PET-OMAD-S (machine-learned potential) predicts that a (11$\bar{2}$0)-oriented SrCaNCl surface in R3m, No. 160 (7.5 Å thick layer) has a specific surface energy of 0.82 J/m².
PBEsol gives a (110)-oriented SrSc$_{4}$Zn$_{5}$ surface in P4/mmm, No. 123 (9.6 Å thick layer) a vacuum work function of 3.51 eV.
PBEsol predicts that a (101)-oriented EuFe$_{2}$P$_{2}$ surface in I4/mmm, No. 139 (3.5 Å thick layer) has an average DOS within approximately ±0.2 eV of the Fermi level of 1.971 states/eV per atom, a spin polarization P close to the Fermi level of 29.75 % and a maximum atom-resolved spin moment of 6.643 μ_B.
vdW-DF2 predicts that WMo$_{2}$Al in P4$_{2}$/mmc, No. 131 has a volume of 16.3 A^3/atom.